At the LC-ωPBE-D3(BJ)/SMD//B3LYP-D4 level, Si-Cl hydrolysis (aq., HF-assisted, SiH2(SiH3)-Cl cluster for post-halogen-etch Si) (plus 3 explicit H2O, etchant conc. 1 M, proceeding associatively) (remark: this method missed its lab check; rough, as its top isn't a saddle) shows a Gibbs energy barrier at 25 °C (largest rise from the reactants or any minimum reached first) of 35.3 kJ/mol and a log10 of the Eyring rate per bond in s⁻¹ (25 °C, 1 mol/L of etchant) of 6.6. At the LC-ωPBE-D3(BJ)/SMD//B3LYP-D4 level, Si-Si oxidation in the SiH2(OH)-SiH(SiH3)2 silicon cluster model by H2O2(aq) (1 M etchant, +3 explicit H2O, multi-step oxidation) (remark: this method missed its lab check) shows a Gibbs energy barrier at 25 °C (largest rise from the reactants or any minimum reached first) of 113.2 kJ/mol and a log10 of the Eyring rate per bond in s⁻¹ (25 °C, 1 mol/L of etchant) of -7.0. According to ωB97M-V/C-PCM//B3LYP-D4, Ge-H oxidation of the Ge model cluster Ge(GeH3)2F-H by HO2⁻(aq) (1 M etchant, +3 explicit H2O, multi-step oxidation) (remark: this method missed its lab check; probably too high, as this functional overestimates saddles with a long O-O bond; ωB97M-V's barriers for Ge and SiGe are far above those from measured etch rates) has a Gibbs energy barrier at 25 °C (largest rise from the reactants or any minimum reached first) of 123.3 kJ/mol and a log10 of the Eyring rate per bond in s⁻¹ (25 °C, 1 mol/L of etchant) of -8.8. According to DLPNO-CCSD(T)/CBS//B3LYP-D4 plus ωB97M-V/SMD solvation, HF-mediated In–P bond scission in the InP model cluster In(OH)2(H2O)-PH2 in water (no further explicit waters, etchant at 1 mol/L, a path on which the metal first binds the new group) (remark: this method missed its lab check; the metal has fewer neighbors than in many solids, so may react far more easily than its film; the metal may hold too few waters; ωB97M-V's barriers on metals are below measured ones) has a Gibbs energy barrier at 25 °C (largest rise from the reactants or any minimum reached first, even off the path) of 106.2 kJ/mol and a log10 of the Eyring rate per bond in s⁻¹ (25 °C, 1 mol/L of etchant) of -5.8. According to ωB97M-V/SMD//B3LYP-D4, the aqueous cleavage of the Si-O bond of SiF3-OSO2OH (a cluster model of SiO2 in sulfuric acid) by H3PO4 (3 additional explicit waters, etchant concentration 1 mol/L, associative mechanism, alternative to the lowest-energy path located) (remark: this method missed its lab check) has a Gibbs energy barrier at 25 °C (largest rise from the reactants or any minimum reached first) of 40.7 kJ/mol. According to r2SCAN-D4/SMD//B3LYP-D4, the aqueous oxidation of the Si-H bond of Si(GeH3)(SiH3)2-H (a cluster model of SiGe) by peracetic acid (3 further explicit waters, etchant at 1 mol/L, one-step oxidation) (remark: this method missed its lab check; B3LYP-D4 and ωB97M-V disagree, so the saddle may be misplaced) has a Gibbs energy barrier at 25 °C (largest rise from the reactants or any minimum reached first) of 76.9 kJ/mol and a log10 of the Eyring rate per bond in s⁻¹ (25 °C, 1 mol/L of etchant) of -0.7. At the ωB97M-V/SMD//B3LYP-D4 level, the aqueous-phase reaction of HF with SiH2(OH)-Si(SiH3)3 (Si cluster model) that breaks the Si-Si bond (plus 3 explicit H2O, etchant conc. 1 M, proceeding associatively) (remark: this method missed its lab check) shows a Gibbs energy barrier at 25 °C (largest rise from the reactants or any minimum reached first) of 52.6 kJ/mol, a log10 of the Eyring rate per bond in s⁻¹ (25 °C, 1 mol/L of etchant) of 3.6 and a log10 of the second-order Eyring rate constant per bond in L mol⁻¹ s⁻¹ (25 °C, dilute limit) of 3.6. At the PBE0-D3(BJ)/SMD//B3LYP-D4 level, aqueous Si-O scission with H2F3⁻ as the etching species (Si(OH)F2-OSiH3 cluster for SiO2) (3 additional explicit waters, etchant concentration 1 mol/L, associative mechanism, alternative to the lowest-energy path located) (remark: this method missed its lab check) shows a Gibbs energy barrier at 25 °C (largest rise from the reactants or any minimum reached first) of 29.5 kJ/mol. At the DLPNO-CCSD(T)/CBS//B3LYP-D4 plus ωB97M-V/SMD solvation level, Si-H scission by HF (aq., SiH2(GeH3)-H cluster for SiGe) (plus 3 explicit H2O, etchant conc. 1 M, proceeding associatively) (remark: this method missed its lab check) shows a Gibbs energy barrier at 25 °C (largest rise from the reactants or any minimum reached first) of 93.4 kJ/mol and a log10 of the Eyring rate per bond in s⁻¹ (25 °C, 1 mol/L of etchant) of -3.6. At the ωB97M-V/SMD//B3LYP-D4 level, the aqueous cleavage of the Sn-O bond of Sn(OH)3-OZn(OH)(H2O)2 (a cluster model of an oxide of In, Ga, Zn or Sn, such as IGZO or ITO) by HF with H3O⁺ (route starting with metal binding of the new group, in 1 M pre-associated etchant with 3 extra explicit solvent waters) (remark: this method missed its lab check; the metal has fewer neighbors than in many solids, so may react far more easily than its film; the metal may hold too few waters; ωB97M-V's barriers on metals are below measured ones; forms with a further bridge, which can be much lower, were left out) shows a Gibbs energy barrier at 25 °C (largest rise from the reactants or any minimum reached first) of 40.1 kJ/mol and a log10 of the Eyring rate per bond in s⁻¹ (25 °C, 1 mol/L of preassociated etchant) of 5.8. According to PBE0-D3(BJ)/SMD//B3LYP-D4, the aqueous oxidation of the Si-Si bond of SiH-Si at a corner of a ten-atom cage cut from silicon and capped with H, as on a (111) face (a cluster model of silicon) by peracetic acid (3 further explicit waters, etchant at 1 mol/L, one-step oxidation) (remark: this method missed its lab check) has a Gibbs energy barrier at 25 °C (largest rise from the reactants or any minimum reached first) of 106.0 kJ/mol and a log10 of the Eyring rate per bond in s⁻¹ (25 °C, 1 mol/L of etchant) of -5.8. At the ωB97M-V/SMD//B3LYP-D4 level, the aqueous oxidation of the Si-Si bond of SiH2(OH)-SiF3 (a cluster model of silicon) by H2O2 (3 further explicit waters, etchant at 1 mol/L, multistep oxidation) (remark: this method missed its lab check) shows a Gibbs energy barrier at 25 °C (largest rise from the reactants or any minimum reached first) of 50.5 kJ/mol, a log10 of the Eyring rate per bond in s⁻¹ (25 °C, 1 mol/L of etchant) of 3.9 and a log10 of the second-order Eyring rate constant per bond in L mol⁻¹ s⁻¹ (25 °C, dilute limit) of 3.9. At the DLPNO-CCSD(T)/CBS//B3LYP-D4 plus ωB97M-V/SMD solvation level, the aqueous cleavage of the Ge-Si bond of Ge(SiH3)(OH)2-SiH3 (a cluster model of SiGe) by water (3 further explicit waters, in pure water, an alternative to the lowest path found, direct path with no adduct) (remark: this method missed its lab check; ωB97M-V's barriers for Ge and SiGe are far above those from measured etch rates) shows a Gibbs energy barrier at 25 °C (largest rise from the reactants or any minimum reached first) of 176.0 kJ/mol. At the LC-ωPBE-D3(BJ)/SMD//B3LYP-D4 level, the oxidation of the Si–Ge bond in the SiGe cluster model SiH2(OH)-GeH3 by HO2⁻ in water (1 M etchant, +3 explicit H2O, multi-step oxidation) (remark: this method missed its lab check; ωB97M-V's barriers for Ge and SiGe are far above those from measured etch rates) shows a Gibbs energy barrier at 25 °C (largest rise from the reactants or any minimum reached first) of 52.6 kJ/mol and a log10 of the Eyring rate per bond in s⁻¹ (25 °C, 1 mol/L of etchant) of 3.6. According to r2SCAN-D4/SMD//B3LYP-D4, Si-Si oxidation in the SiH(SiH3)F-SiH3 silicon cluster model by H2O2(aq) (1 M etchant, +3 explicit H2O, multi-step oxidation) (remark: this method missed its lab check) has a Gibbs energy barrier at 25 °C (largest rise from the reactants or any minimum reached first) of 37.3 kJ/mol and a log10 of the Eyring rate per bond in s⁻¹ (25 °C, 1 mol/L of etchant) of 6.3. According to DLPNO-CCSD(T)/CBS//B3LYP-D4 plus ωB97M-V/SMD solvation, the aqueous-phase oxidation of SiH(SiH3)F-SiH3 (a model cluster for silicon) by HO2⁻ at the Si-Si bond (+3 explicit H₂O, c(etchant) = 1 mol/L, stepwise oxidation, alternative to the most favorable path found) (remark: this method missed its lab check; rough, as a constrained structure stands in for a saddle) has a Gibbs energy barrier at 25 °C (largest rise from the reactants or any minimum reached first) of 40.9 kJ/mol. At the ωB97M-V/C-PCM//B3LYP-D4 level, the aqueous cleavage of the Si-F bond of Si(SiH3)3-F (a cluster model of silicon after a halogen's etch) by water (helped by F⁻) (plus 3 explicit H2O, etchant conc. 1 M, proceeding associatively) (remark: this method missed its lab check) shows a Gibbs energy barrier at 25 °C (largest rise from the reactants or any minimum reached first, even off the path) of 48.3 kJ/mol and a log10 of the Eyring rate per bond in s⁻¹ (25 °C, 1 mol/L of etchant) of 4.3. According to LC-ωPBE-D3(BJ)/SMD//B3LYP-D4, the aqueous cleavage of the Si-C bond of Si(OH)2F-CH3 (a cluster model of a low-k organosilicate) by F⁻ (3 further explicit waters, etchant at 1 mol/L, associative path) (remark: this method missed its lab check) has a Gibbs energy barrier at 25 °C (largest rise from the reactants or any minimum reached first) of 188.3 kJ/mol and a log10 of the Eyring rate per bond in s⁻¹ (25 °C, 1 mol/L of etchant) of -20.2. According to ωB97M-V/C-PCM//B3LYP-D4, the aqueous oxidation of the Ge-Sn bond of GeH2(OH)-SnH3 (a cluster model of GeSn) by H2O2 (3 further explicit waters, etchant at 1 mol/L, one-step oxidation) (remark: this method missed its lab check; B3LYP-D4 and ωB97M-V disagree, so the saddle may be misplaced; probably too high, as this functional overestimates saddles with a long O-O bond) has a Gibbs energy barrier at 25 °C (largest rise from the reactants or any minimum reached first) of 148.2 kJ/mol and a log10 of the Eyring rate per bond in s⁻¹ (25 °C, 1 mol/L of etchant) of -13.2. According to LC-ωPBE-D3(BJ)/SMD//B3LYP-D4, the aqueous cleavage of the Si-C bond of Si(OH)F2-CH3 (a cluster model of a low-k organosilicate) by water (3 further explicit waters, in pure water, an alternative to the lowest path found, associative path) (remark: this method missed its lab check) has a Gibbs energy barrier at 25 °C (largest rise from the reactants or any minimum reached first) of 163.0 kJ/mol. At the LC-ωPBE-D3(BJ)/SMD//B3LYP-D4 level, the aqueous cleavage of the Si-N bond of Si(OH)F2-NHSiH3 (a cluster model of silicon nitride) by F⁻ (3 further explicit waters, etchant at 1 mol/L, associative path) (remark: this method missed its lab check; ωB97M-V's Si-N barriers are far below those from measured etch rates) shows a Gibbs energy barrier at 25 °C (largest rise from the reactants or any minimum reached first, even off the path) of 55.8 kJ/mol and a log10 of the Eyring rate per bond in s⁻¹ (25 °C, 1 mol/L of etchant) of 3.0. According to ωB97M-V/C-PCM//B3LYP-D4, the aqueous cleavage of the Si-N bond of SiH-NH at a corner of the cage Si4(NH)6, whose other corners bear H (a cluster model of silicon nitride) by acid hydrolysis with H3O⁺ (plus 3 explicit H2O, etchant conc. 1 M, proceeding associatively) (remark: this method missed its lab check; rough, as its top isn't a saddle; ωB97M-V's Si-N barriers are far below those from measured etch rates) has a Gibbs energy barrier at 25 °C (largest rise from the reactants or any minimum reached first) of 12.9 kJ/mol and a log10 of the Eyring rate per bond in s⁻¹ (25 °C, 1 mol/L of etchant) of 10.5. According to ωB97M-V/SMD//B3LYP-D4, the aqueous cleavage of the Si-C bond of Si(OSiH3)3-CH3 (a cluster model of a low-k organosilicate) by HF (3 further explicit waters, etchant at 1 mol/L, direct path with no adduct) (remark: this method missed its lab check) has a Gibbs energy barrier at 25 °C (largest rise from the reactants or any minimum reached first) of 174.9 kJ/mol, a log10 of the Eyring rate per bond in s⁻¹ (25 °C, 1 mol/L of etchant) of -17.8 and a log10 of the second-order Eyring rate constant per bond in L mol⁻¹ s⁻¹ (25 °C, dilute limit) of -17.8. At the PBE0-D3(BJ)/SMD//B3LYP-D4 level, the aqueous cleavage of the Si-Sn bond of SiH2(OH)-SnH3 (a cluster model of SiGeSn) by OH⁻ (3 further explicit waters, etchant at 1 mol/L, an alternative to the lowest path found, direct path with no adduct) (remark: this method missed its lab check) shows a Gibbs energy barrier at 25 °C (largest rise from the reactants or any minimum reached first) of 60.7 kJ/mol.